Simulation summary

- Ta3WMo2 [P4/mmm]: HSE06 density of states within about 0.2 eV of the Fermi level 0.639 states/eV per atom
- AuAsTe [C2/m], (001) surface, 19.7 Å film: HSE06 density of states within about 0.2 eV of the Fermi level 0.159 states/eV per atom
- Mo4Ta3, (001)-oriented slab, ~11 Å thick ({100} of the parent cubic lattice): r²SCAN density of states within about 0.2 eV of the Fermi level 1.468 states/eV per atom
- Cu3Ag2Pt [R3m]: HISS density of states within about 0.2 eV of the Fermi level 0.247 states/eV per atom
- Sm2BiO2 [I4/mmm]: BEEF-vdW density of states within about 0.2 eV of the Fermi level 2.491 states/eV per atom, spin polarisation near the Fermi level 94.53 %, largest spin moment on one atom 5.170 μB
- CaInN [P4/nmm]: GGA-PBEsol density of states within about 0.2 eV of the Fermi level 0.124 states/eV per atom
- TaSnTiS6 [Cm], 2D slab, 2-layer slab: HSE06+D3(BJ) density of states within about 0.2 eV of the Fermi level 0.207 states/eV per atom
- SnTi2N, (11-20)-oriented slab, thickness: approx. 8 Å, indexing: ordered cell, substitution: Ge for outermost Sn: vdW-DF-cx density of states within about 0.2 eV of the Fermi level 0.607 states/eV per atom, largest spin moment on one atom 0.013 μB
- GaRuHf(10-10) surface [P-62m], d_slab = 12.1 Å: GGA-PBEsol density of states within about 0.2 eV of the Fermi level 0.621 states/eV per atom
- IrLaSbO [P4/nmm]: GGA-PBEsol density of states within about 0.2 eV of the Fermi level 0.335 states/eV per atom
- V3TaTe8 [R-3m], 2D slab, 1 monolayer: rev-vdW-DF2 density of states within about 0.2 eV of the Fermi level 0.564 states/eV per atom, spin polarisation near the Fermi level 8.39 %, largest spin moment on one atom 1.113 μB
- BiZrSc, (001)-oriented slab, thickness: approx. 8 Å, indexing: ordered cell, substitution: Hf for outermost Sc: HSE06 density of states within about 0.2 eV of the Fermi level 0.819 states/eV per atom
- GaAg3Sr(100) surface [I4mm], d_slab = 7.0 Å: HISS density of states within about 0.2 eV of the Fermi level 0.445 states/eV per atom
- GaIr2Ca2 [Immm]: OFR2 density of states within about 0.2 eV of the Fermi level 0.425 states/eV per atom
- SnSi3C(010) surface [Imm2], d_slab = 7.5 Å: r²SCAN density of states within about 0.2 eV of the Fermi level 0.155 states/eV per atom
- Ba6PN2 [C2/m]: r2SCAN+D3(BJ) density of states within about 0.2 eV of the Fermi level 0.494 states/eV per atom
- SnGaMg4, (101)-oriented slab, ~11 Å thick ({111} of the parent cubic lattice): MS1 (remark: doubtful) density of states within about 0.2 eV of the Fermi level 0.466 states/eV per atom
- MoCoAs2(10-10) surface [P63/mmc], d_slab = 14.8 Å: GGA-PBEsol density of states within about 0.2 eV of the Fermi level 0.660 states/eV per atom
- Al5NiPtBa(100) surface [Imm2], d_slab = 4.1 Å: GGA-PBEsol density of states within about 0.2 eV of the Fermi level 0.592 states/eV per atom
- LaTe2S [Cmcm]: MS0 density of states within about 0.2 eV of the Fermi level 0.160 states/eV per atom
- MnNb5 [P4/mmm]: GGA-PBEsol density of states within about 0.2 eV of the Fermi level 0.936 states/eV per atom, shear modulus (Hill average) 47.99 GPa, Young's modulus (Hill average) 133.1 GPa, elastic constant C11 291.5 GPa, elastic constant C12 164.0 GPa, elastic constant C13 141.8 GPa
- InPd4Y5(101) surface [P4/mmm], d_slab = 6.9 Å: r²SCAN density of states within about 0.2 eV of the Fermi level 0.663 states/eV per atom
- CuPtLa3(010) surface [C2/m], d_slab = 8.1 Å: GGA-PBEsol density of states within about 0.2 eV of the Fermi level 1.085 states/eV per atom
- Mn3Ga2Al2 [C2/m], (100) surface, 8.1 Å film: LDA density of states within about 0.2 eV of the Fermi level 0.721 states/eV per atom, spin polarisation near the Fermi level -37.86 %, largest spin moment on one atom 3.606 μB